Q: What does GGA-PBEsol give for Be at the Al position in Ta<sub>2</sub>AlC MAX phase (x_Be = 25%)?
A: The electronic DOS in a window of about ±0.4 eV centered on the Fermi energy is 0.355 states/eV per atom.

Task: estimate the r²SCAN+D3(BJ) result for LaPd<sub>4</sub>Sn<sub>6</sub>(001) surface (I-42m) (film thickness 15.0 Å).
Answer: surface formation energy 0.80 J/m²

Task: estimate the r²SCAN result for TiRuZn (I4mm).
Answer: a-axis lattice constant 3.178 angstrom and lattice parameter c 8.523 angstrom

Task: estimate the MS1 result for neutral Se on the Mn site (7-fold site) in manganese monoselenide (R-3m) (24 atoms/cell) (remark: not the ground state).
Answer: electronic DOS in a window of about ±0.4 eV centered on the Fermi energy 0.427 states/eV per atom, spin polarisation in the vicinity of the Fermi level 16.87 %, total magnetic moment per cell 47.23 μB and largest local spin magnetic moment μ<sub>spin</sub> 4.288 μB

Q: What does HSE give for Cs<sub>2</sub>PdTe<sub>2</sub>(100) surface (Immm) (film thickness 4.1 Å)?
A: The calculated minimum direct band gap is 1.254 eV.

Q: What does HSE give for YB(100) surface (Cmcm) (film thickness 3.5 Å) (remark: doubtful: it includes the strain energy of another functional's geometry)?
A: The surface formation energy is 1.61 J/m².

Q: What does MACE-MPA-0 (machine-learned potential) give for AuNiSb(110) surface (F-43m) (film thickness 4.2 Å)?
A: The surface formation energy is 0.72 J/m².

Q: What does PET-MAD-S 1.6 (machine-learned potential) give for Pd<sub>6</sub>AuIn<sub>5</sub> (Immm)?
A: The formation enthalpy is -0.54 eV per atom.

Q: What does r²SCAN give for neutral Pt on the Si site (site 1 of 3) in Ca<sub>2</sub>PtPd<sub>3</sub>Si<sub>4</sub> (P-4m2) (40 atoms/cell)?
A: The electronic DOS in a window of about ±0.4 eV centered on the Fermi energy is 0.444 states/eV per atom.

Q: What does LDA give for Nb<sub>4</sub>Mo(110) surface (I4/m) (film thickness 10.3 Å)?
A: The calculated band gap is 0.00 eV.

Q: What does GGA-PBEsol give for a film, in (010) orientation, of LaRu<sub>2</sub>B<sub>2</sub> (around 9 angstroms thick, outermost lanthanum swapped out for yttrium)?
A: The electronic DOS in a window of about ±0.2 eV centered on the Fermi energy is 0.597 states/eV per atom.

Task: estimate the r²SCAN result for the neutral N vacancy (next to 3 Al and 1 In) in InAl<sub>3</sub>N<sub>4</sub> (Amm2) (32-atom cell, chemical potentials of the pure elements).
Answer: ΔE<sub>f</sub> 4.30 eV

Q: What does PET-OMat-S (machine-learned potential) give for Pt at the Rh position in V<sub>6</sub>RhCu (Pm-3) (on 1 of 4 sublattice sites)?
A: The energy of substitution is -0.49 eV.

Task: estimate the HSE12 result for InSn(11-20) surface (P-6m2) (film thickness 9.7 Å) (remark: doubtful: it includes the strain energy of another functional's geometry).
Answer: surface formation energy 0.41 J/m²

Q: What does GGA-PBEsol give for neutral Ga on the Cu site in Ir<sub>4</sub>CuGa<sub>3</sub> (I4/mmm) (32 atoms/cell)?
A: The electronic DOS in a window of about ±0.4 eV centered on the Fermi energy is 0.285 states/eV per atom.

Q: What does GGA-PBEsol give for FrTlCl<sub>3</sub>(110) surface (Fm-3m) (film thickness 15.6 Å)?
A: The calculated band gap is 0.99 eV.